First-principles data

N on O's site with added H near the interface of amorphous Al2O3 on amorphous In3GaZn2O8, 2.4 Å into the amorphous In3GaZn2O8 from interface 1 by r²SCAN (remark: one site in one model; the glass itself may hold the carrier; the passivant doesn't stay bonded at the defect; includes a wider rearrangement of the stack; its depth differs with its charge; the same calculation in HSE06 missed its lab check) => transition level above valence band of amorphous In3GaZn2O8 (+6/+5) 0.23 eV, transition level above valence band of amorphous In3GaZn2O8 (+5/0) 0.62 eV
Ga replacing Hf near the interface of an amorphous HfO$_2$ layer on amorphous In$_3$GaZn$_2$O$_8$, layer: amorphous HfO$_2$, distance from interface 2: 5.8 Å, bonded atoms: 6 O by HSE (remark: one site in one model; involves a charge at which the stack's own anions bond to each other; this method missed its lab check) => transition level above valence band of amorphous In3GaZn2O8 (+1/-1) 1.36 eV, transition level below conduction band of amorphous In3GaZn2O8 (+1/-1) 0.90 eV, transition level above valence band of amorphous HfO2 (+1/-1) 1.27 eV, transition level below conduction band of amorphous HfO2 (+1/-1) 4.29 eV